Simulation summary

amorphous Ga-Zn-O with Ga:Zn = 2:1, O atom (bonded to 2 Ga; 2.78 Å from the defect) at an O vacancy holding one H (charge +1; as H on metal; the missing O was bonded to 3 Ga; nearest metals Ga at 1.9 Å, Ga at 2.4 Å, Ga at 2.6 Å, Ga at 3.0 Å and Zn at 3.3 Å); r²SCAN (remark: not checked against measurements; a learned potential made the glass; includes a lasting rearrangement of the glass; without the cell's charged background, about 0.2 eV higher per unit of positive charge; with the core hole its sign may differ); initial-state contribution to the O 1s binding energy shift from the average over O atoms in the defect-free film -0.65 eV; initial-state O 1s core-level binding energy shift relative to the same atom in the defect-free structure -0.40 eV
amorphous InGaZnO4, Zn atom (bonded to 4 O; to 5 O without the defect; 2.45 Å from the defect) at an O vacancy (charge +2; the missing O was bonded to 3 In and 1 Zn; nearest metals In at 2.2 Å, In at 2.4 Å, Zn at 2.5 Å, In at 2.5 Å and Zn at 3.1 Å); r²SCAN (remark: such values missed their lab check; a learned potential made the glass); C_Q(⁶⁷Zn) 21.5 MHz; EFG asymmetry parameter η 0.82